Computed values

PuNi3-type GdFe3 in R-3m by r²SCAN => interband contribution to ε2 at 3 eV 15, interband contribution to ε2 at 5 eV 6.8
tetragonal RaIn2Po4 in I422 by HSE06 => computed direct band gap 1.42 eV, computed SOC-corrected band gap 0.23 eV, computed minimum vertical band gap in the presence of SOC 0.75 eV
rhombohedral barium zirconium sulfide (Ba3Zr2S6) in R-3c by r²SCAN+rVV10 => S NQCC (absolute value) 3.34 MHz, highest pure quadrupole resonance frequency of sulfur 1.75 MHz
Y2Rh4Ga3 in Cmce by r²SCAN => 400–700 nm absorption cross section per volume of a sphere in water in the small-particle limit 15 μm²/μm³, 700–1350 nm absorption cross section per volume of a sphere in water in the small-particle limit 4.5 μm²/μm³
cubic calcium magnesium phosphide (Ca6Mg2P) in Fm-3m by r²SCAN => cell volume per atom 36 Å^3/atom
orthorhombic Cs2NaAlBi2 intermetallic in Ibam by r²SCAN shifted to the HSE06 gap + SOC => long-wavelength index of refraction 3.05, electronic dielectric constant 9.31, RI at 589 nm 3.30, Δn (long-wavelength limit) 0.348, birefringence at 589 nm 0.438, threshold energy for direct absorption of 1 per micrometer 0.94 eV
Ruddlesden-Popper K3Cu2F7 by r²SCAN => K/G 2.59, longitudinal sound velocity 4.92 km s⁻¹, transverse wave speed cT 2.49 km s⁻¹, vm 2.79 km s⁻¹, Debye temp. 343 K, κL,min 0.94 W m⁻¹ K⁻¹
monoclinic NiTeO4 in P2/m by r²SCAN+U+rVV10 => mean net atomic charge of Ni from Bader analysis 1.35 e, mean net atomic charge of Te from Bader analysis 3.29 e, mean net atomic charge of O from Bader analysis -1.16 e
tetragonal Cu2AsO4 in I41/amd by r²SCAN+U => net magnetic moment μ 0.1 Bohr magnetons per atom
rhombohedral La6CoIr2Pt intermetallic in R3 by r²SCAN => DOS at EF with SOC 0.69 per eV per atom, cohesive energy Ec including the spin-orbit interaction 5.13 eV atom⁻¹
orthorhombic titanium tantalum niobium boride (TiTa2Nb2B6) in Cmmm by r²SCAN => density of states at the Fermi level 0.20 per eV per atom
Ti4CP2 in Pbam by r²SCAN => cell volume per atom 14 Å^3/atom